RPBE-D3//r2SCAN+rVV10 predicts that Me2NNH2 adsorbed on α-cristobalite SiO2(101) with 4.9 single silanols per nm² (molecular adsorption, coverage 0.61 nm⁻²) (remark: the same calculation in r2SCAN+rVV10 missed its lab check) has an adsorption energy, defined as E(adsorbate/surface) − E(surface) − E(free adsorbate) of -0.92 eV.